PET-OMat-S (machine-learned potential) run on Ca2 S3 Y1 [P-3m1] finished: B0 = 68 GPa
GGA-PBEsol run on As1 Ba3 H3 Mg3 P2 [R3] finished: lowest optical-branch frequency at the BZ center (negative for an imaginary mode) = 72.99 cm⁻¹, average high-frequency dielectric constant = 8.328, static refractive index n(0) averaged over directions = 2.886, optical birefringence (extraordinary minus ordinary) = -0.066
PET-OMAD-S (machine-learned potential) run on Cd1 Pb3 S2 Se2 [R3m] finished: B0 = 55 GPa
PET-OMat-S+D3(BJ) (machine-learned potential) run on ordered Mg0.75Zn0.25O [Pm-3m], 5 GPa finished: κl,avg (300 K) = 27.62 W/mK, average κL at 300 K (isotopically pure) = 29.10 W/mK
PET-MAD-S 1.6 (machine-learned potential) run on La2 Rh1 [R-3m], -0.8% (0001) biaxial strain (remark: without LO-TO splitting) finished: highest-frequency Γ mode without LO–TO splitting = 138 cm⁻¹
GGA-PBEsol run on ordered CuGaTe1.5S0.5 [C2] finished: speed of sound (longitudinal, polycrystalline) = 4.163 km/s, polycrystalline transverse sound velocity = 2.226 km/s, θD from the mean sound velocity = 255.3 K
PET-OMAD-S (machine-learned potential) run on CaPbC4N4S4 [C2] (remark: without LO-TO splitting) finished: highest-frequency Γ mode without LO–TO splitting = 2040 cm⁻¹
DD-r²SCANH run on Al1 As2 Ga2 P1 [I-4m2], -0.8% (001) biaxial strain finished: calculated VBM–CBM gap = 2.14 eV
HSE06 run on fluorite-type PtSn2 [Fm-3m], -1.2% biaxial strain in the (110) plane finished: lowest optical-branch frequency at the BZ center (negative for an imaginary mode) = 127.5 cm⁻¹
MACE-MPA-0 (machine-learned potential) run on ordered HgSe0.75S0.25 [Amm2], 2 GPa finished: volume per atom = 30.1 Å³/atom
r²SCAN run on Nb2 Pt1 Zr1 [P42/mmc] finished: volume per atom = 18.1 Å³/atom
GGA-PBEsol run on Cd3 Mg2 O6 Zn1 [P1] finished: volume per atom = 13.8 Å³/atom